Simulation summary

Formula; Method; q_Bader(ads) [e]; ΔΦ (after minus before adsorption) at one adsorbate per 1.4 nm² [eV]; Wavenumber of the stiffest harmonic adsorbate mode [cm^-1]
Al(C2H5)(CH3) adsorbed on Al-terminated Al3Ta(110); rev-vdW-DF2; 0.01; 0.09; 2990